{"formula": "W-Cr compound W4Cr9", "sg": "R-3m", "xc": "r²SCAN", "states at the Fermi level per eV per atom of its element (W 5d)": 0.61, "states at the Fermi level per eV per atom of its element (Cr 3d)": 0.62}
{"formula": "VNi15Al4", "sg": "P4/mmm", "xc": "r²SCAN", "states at the Fermi level per eV per atom of its element (V 3d)": 0.32, "states at the Fermi level per eV per atom of its element (Ni 3d)": 0.54, "states at the Fermi level per eV per atom of its element (Al 3p)": 0.12}
{"formula": "Sr-Pt-Cu compound Sr4Pt2Cu", "sg": "R-3m", "xc": "r²SCAN", "states at the Fermi level per eV per atom of its element (Sr 4d)": 0.67, "states at the Fermi level per eV per atom of its element (Pt 5d)": 0.13, "states at the Fermi level per eV per atom of its element (Cu 3d)": 0.019}
{"formula": "Sr2BiAs2", "sg": "P4/mbm", "xc": "r2SCAN+rVV10", "states at the Fermi level per eV per atom of its element (Sr 4d)": 0.23, "states at the Fermi level per eV per atom of its element (Bi 6s)": 0.11, "states at the Fermi level per eV per atom of its element (Bi 6p)": 0.21, "states at the Fermi level per eV per atom of its element (As 4s)": 0.006, "states at the Fermi level per eV per atom of its element (As 4p)": 0.92}
{"formula": "La6As2TeS3", "sg": "C2/m", "xc": "r2SCAN+rVV10", "states at the Fermi level per eV per atom of its element (La 5d)": 0.59, "states at the Fermi level per eV per atom of its element (La 4f)": 0.13, "states at the Fermi level per eV per atom of its element (As 4s)": 0.001, "states at the Fermi level per eV per atom of its element (As 4p)": 0.090, "states at the Fermi level per eV per atom of its element (Te 5s)": 0.002, "states at the Fermi level per eV per atom of its element (Te 5p)": 0.063}
{"formula": "Ni3SbP4O16", "sg": "Pm", "xc": "r2SCAN+U", "states at the Fermi level per eV per atom of its element (Ni 3d)": 0.12, "states at the Fermi level per eV per atom of its element (Sb 5s)": 0.00, "states at the Fermi level per eV per atom of its element (Sb 5p)": 0.001, "states at the Fermi level per eV per atom of its element (P 3p)": 0.003, "states at the Fermi level per eV per atom of its element (O 2p)": 0.085}
{"formula": "Ti8MnGe2 (titanium manganese germanide)", "sg": "Immm", "xc": "r²SCAN", "states at the Fermi level per eV per atom of its element (Ti 3d)": 0.75, "states at the Fermi level per eV per atom of its element (Mn 3d)": 0.38, "states at the Fermi level per eV per atom of its element (Ge 4s)": 0.008, "states at the Fermi level per eV per atom of its element (Ge 4p)": 0.11}
{"formula": "Bi2Te3-type In2Te3", "xc": "r2SCAN+rVV10", "states at the Fermi level per eV per atom of its element (In 5s)": 0.049, "states at the Fermi level per eV per atom of its element (In 5p)": 0.045, "states at the Fermi level per eV per atom of its element (Te 5s)": 0.008, "states at the Fermi level per eV per atom of its element (Te 5p)": 0.29}
{"formula": "Nb-Pd-In compound Nb12PdIn3", "sg": "Pmmm", "xc": "r²SCAN", "states at the Fermi level per eV per atom of its element (Nb 4d)": 1.42, "states at the Fermi level per eV per atom of its element (Pd 4d)": 0.57, "states at the Fermi level per eV per atom of its element (In 5s)": 0.035, "states at the Fermi level per eV per atom of its element (In 5p)": 0.32}
{"formula": "Y-Pt-In compound YPt4In6", "sg": "I-42m", "xc": "r²SCAN", "states at the Fermi level per eV per atom of its element (Y 4d)": 0.23, "states at the Fermi level per eV per atom of its element (Pt 5d)": 0.13, "states at the Fermi level per eV per atom of its element (In 5s)": 0.018, "states at the Fermi level per eV per atom of its element (In 5p)": 0.17}
{"formula": "ordered Ag3In0.5Ga0.5", "sg": "P4/mmm", "xc": "r²SCAN", "states at the Fermi level per eV per atom of its element (Ag 4d)": 0.050, "states at the Fermi level per eV per atom of its element (In 5s)": 0.11, "states at the Fermi level per eV per atom of its element (In 5p)": 0.50, "states at the Fermi level per eV per atom of its element (Ga 4s)": 0.11, "states at the Fermi level per eV per atom of its element (Ga 4p)": 0.57}
{"formula": "Pr-Mn-Sn compound Pr3Mn4Sn4", "sg": "Immm", "xc": "r²SCAN", "states at the Fermi level per eV per atom of its element (Pr 5d)": 0.81, "states at the Fermi level per eV per atom of its element (Mn 3d)": 0.48, "states at the Fermi level per eV per atom of its element (Sn 5s)": 0.011, "states at the Fermi level per eV per atom of its element (Sn 5p)": 0.14}
{"formula": "Y3Rh9Sn3Si2 (yttrium rhodium tin silicide)", "sg": "P-62m", "xc": "r²SCAN", "states at the Fermi level per eV per atom of its element (Y 4d)": 0.14, "states at the Fermi level per eV per atom of its element (Rh 4d)": 0.17, "states at the Fermi level per eV per atom of its element (Sn 5s)": 0.042, "states at the Fermi level per eV per atom of its element (Sn 5p)": 0.12, "states at the Fermi level per eV per atom of its element (Si 3p)": 0.092}
{"formula": "La2Ni6GaSi (lanthanum nickel gallium silicide)", "sg": "C2/m", "xc": "r²SCAN", "states at the Fermi level per eV per atom of its element (La 5d)": 0.64, "states at the Fermi level per eV per atom of its element (La 4f)": 0.058, "states at the Fermi level per eV per atom of its element (Ni 3d)": 0.55, "states at the Fermi level per eV per atom of its element (Ga 4s)": 0.041, "states at the Fermi level per eV per atom of its element (Ga 4p)": 0.49, "states at the Fermi level per eV per atom of its element (Si 3p)": 0.54}
{"formula": "Mg-Pd-Bi compound Mg4PdBi", "sg": "C2/c", "xc": "r²SCAN", "states at the Fermi level per eV per atom of its element (Pd 4d)": 0.082, "states at the Fermi level per eV per atom of its element (Bi 6s)": 0.019, "states at the Fermi level per eV per atom of its element (Bi 6p)": 0.30}
{"formula": "ScPt2Si3", "sg": "C2/m", "xc": "r²SCAN", "states at the Fermi level per eV per atom of its element (Sc 3d)": 0.43, "states at the Fermi level per eV per atom of its element (Pt 5d)": 0.092, "states at the Fermi level per eV per atom of its element (Si 3p)": 0.16}
{"formula": "Pd-Pt-Ag compound Pd4Pt2Ag", "sg": "R-3m", "xc": "r²SCAN", "states at the Fermi level per eV per atom of its element (Pd 4d)": 1.41, "states at the Fermi level per eV per atom of its element (Pt 5d)": 1.48, "states at the Fermi level per eV per atom of its element (Ag 4d)": 0.078}
{"formula": "BiSc4SbTe2", "sg": "P2/m", "xc": "r2SCAN+rVV10", "states at the Fermi level per eV per atom of its element (Sc 3d)": 0.94, "states at the Fermi level per eV per atom of its element (Bi 6s)": 0.004, "states at the Fermi level per eV per atom of its element (Bi 6p)": 0.086, "states at the Fermi level per eV per atom of its element (Sb 5s)": 0.005, "states at the Fermi level per eV per atom of its element (Sb 5p)": 0.064, "states at the Fermi level per eV per atom of its element (Te 5s)": 0.005}
{"formula": "La10As3Se7", "sg": "C2/m", "xc": "r2SCAN+rVV10", "states at the Fermi level per eV per atom of its element (La 5d)": 0.67, "states at the Fermi level per eV per atom of its element (La 4f)": 0.15, "states at the Fermi level per eV per atom of its element (As 4s)": 0.002, "states at the Fermi level per eV per atom of its element (As 4p)": 0.088, "states at the Fermi level per eV per atom of its element (Se 4p)": 0.054}
{"formula": "Cs5V2Cl12 (cesium vanadium chloride)", "sg": "P-1", "xc": "r2SCAN+U+rVV10", "states at the Fermi level per eV per atom of its element (V 3d)": 2.12, "states at the Fermi level per eV per atom of its element (Cl 3p)": 0.16}
{"formula": "La6Ge3TeSe2", "sg": "C2/m", "xc": "r2SCAN+rVV10", "states at the Fermi level per eV per atom of its element (Se 4p)": 0.036}
{"formula": "Rh4CuGa3", "sg": "R-3m", "xc": "r²SCAN", "states at the Fermi level per eV per atom of its element (Rh 4d)": 0.50, "states at the Fermi level per eV per atom of its element (Cu 3d)": 0.26, "states at the Fermi level per eV per atom of its element (Ga 4s)": 0.014, "states at the Fermi level per eV per atom of its element (Ga 4p)": 0.096}
{"formula": "Rh4B3 (rhodium boride)", "sg": "R-3m", "xc": "r²SCAN", "states at the Fermi level per eV per atom of its element (Rh 4d)": 0.67, "states at the Fermi level per eV per atom of its element (B 2p)": 0.075}
{"formula": "HfNi4B4", "sg": "P42/nmc", "xc": "r²SCAN", "states at the Fermi level per eV per atom of its element (Hf 5d)": 0.62, "states at the Fermi level per eV per atom of its element (Ni 3d)": 0.52, "states at the Fermi level per eV per atom of its element (B 2p)": 0.25}
{"formula": "Na-Pt-Ga compound Na2Pt3Ga", "sg": "R-3m", "xc": "r²SCAN", "states at the Fermi level per eV per atom of its element (Pt 5d)": 0.32, "states at the Fermi level per eV per atom of its element (Ga 4s)": 0.13, "states at the Fermi level per eV per atom of its element (Ga 4p)": 0.45}
{"formula": "Ca2CoGa4Ge2 (calcium cobalt gallium germanide)", "sg": "I4/mmm", "xc": "r²SCAN", "states at the Fermi level per eV per atom of its element (Ca 3d)": 0.15, "states at the Fermi level per eV per atom of its element (Co 3d)": 0.24, "states at the Fermi level per eV per atom of its element (Ga 4s)": 0.038, "states at the Fermi level per eV per atom of its element (Ga 4p)": 0.17, "states at the Fermi level per eV per atom of its element (Ge 4s)": 0.012, "states at the Fermi level per eV per atom of its element (Ge 4p)": 0.27}
{"formula": "V-W compound V7W", "sg": "R-3m", "xc": "r²SCAN", "states at the Fermi level per eV per atom of its element (V 3d)": 1.08, "states at the Fermi level per eV per atom of its element (W 5d)": 0.49}
{"formula": "Zn3PtIrRhY3", "sg": "P-6", "xc": "r²SCAN", "states at the Fermi level per eV per atom of its element (Y 4d)": 0.77, "states at the Fermi level per eV per atom of its element (Rh 4d)": 0.34, "states at the Fermi level per eV per atom of its element (Ir 5d)": 0.33, "states at the Fermi level per eV per atom of its element (Pt 5d)": 0.19, "states at the Fermi level per eV per atom of its element (Zn 3d)": 0.011}
{"formula": "Ni3GeAs", "sg": "Pmmn", "xc": "r²SCAN", "states at the Fermi level per eV per atom of its element (Ni 3d)": 0.58, "states at the Fermi level per eV per atom of its element (Ge 4s)": 0.043, "states at the Fermi level per eV per atom of its element (Ge 4p)": 0.24, "states at the Fermi level per eV per atom of its element (As 4s)": 0.071, "states at the Fermi level per eV per atom of its element (As 4p)": 0.36}
{"formula": "Lu6Zn23", "sg": "Fm-3m", "xc": "r²SCAN", "states at the Fermi level per eV per atom of its element (Lu 5d)": 0.68, "states at the Fermi level per eV per atom of its element (Lu 4f)": 0.001, "states at the Fermi level per eV per atom of its element (Zn 3d)": 0.008}
{"formula": "Nb3C2P", "sg": "P63/mmc", "xc": "r²SCAN", "states at the Fermi level per eV per atom of its element (Nb 4d)": 0.71, "states at the Fermi level per eV per atom of its element (C 2p)": 0.25, "states at the Fermi level per eV per atom of its element (P 3p)": 0.21}
{"formula": "Ca3Zn9Si2", "sg": "Immm", "xc": "r²SCAN", "states at the Fermi level per eV per atom of its element (Ca 3d)": 0.59, "states at the Fermi level per eV per atom of its element (Zn 3d)": 0.010, "states at the Fermi level per eV per atom of its element (Si 3p)": 0.39}